{"compound": "LiCu3TiSe4", "space_group": "P-43m, No. 215", "method": "WC", "bulk modulus [GPa]": 52}
{"compound": "Ti2VC3", "space_group": "Immm, No. 71", "method": "PET-OMat-S (machine-learned potential)", "remark": "without LO-TO splitting", "highest-frequency Γ mode without LO–TO splitting [cm-1]": 671}
{"compound": "OsIr3", "space_group": "Cmmm", "method": "LDA", "density of states N(E) averaged over approximately E_F ± 0.2 eV [states/eV per atom]": 0.812, "average Fermi velocity [10⁵ m/s]": 6.886}
{"compound": "ErSeF", "space_group": "P4/nmm", "system": "on the lattice of ErSF", "method": "SOGGA", "density of states N(E) averaged over approximately E_F ± 0.2 eV [states/eV per atom]": 2.182, "spin polarization near the Fermi level [%]": -90.77, "largest local spin magnetic moment μ_spin [μB]": 2.681}
{"compound": "TiWGeSi3", "space_group": "P4mm", "method": "PET-OMAD-S (machine-learned potential)", "remark": "without LO-TO splitting", "highest-frequency Γ mode without LO–TO splitting [cm-1]": 344}
{"compound": "Au4Pd3", "space_group": "I4/mmm", "method": "SevenNet-l3i5 (machine-learned potential)", "bulk modulus [GPa]": 133}
{"compound": "Sr4O3", "space_group": "P-43m, No. 215", "method": "r²SCAN", "remark": "doubtful: two programs disagree under PBEsol", "ΔH_f [eV/atom]": -2.36}
{"compound": "tetragonal rutile tin dioxide", "system": "[001], [110] shear strain component = +3%", "method": "AM05", "calculated smallest direct gap [eV]": 0.917, "measured": "unstrained SnO2 (P42/mnm): band gap = 3.54 eV"}
{"compound": "Ba2Ag", "space_group": "P-3m1, No. 164", "method": "HSE", "bulk modulus [GPa]": 10}
{"compound": "BaAu2Ga2", "space_group": "I4/mmm", "method": "SevenNet-0 (machine-learned potential)", "ΔH_f [eV/atom]": -0.61}
{"compound": "ordered In0.25Ga0.75As0.75Sb0.25", "space_group": "Pm, No. 6", "system": "lattice parameters set to InGa3P3Sb values", "method": "GGA-PBEsol", "lowest zone-center optical phonon frequency (negative if imaginary) [cm-1]": 19.93}
{"compound": "TaNiSi4", "space_group": "R-3m, No. 166", "method": "HSE12s", "density of states N(E) averaged over approximately E_F ± 0.2 eV [states/eV per atom]": 0.396}